DFT results

Compound; Space group; Method; Remark; top zone-centre optical mode [cm⁻¹]
CoNi₃Cu₂; #164; r2SCAN; without LO-TO splitting; 282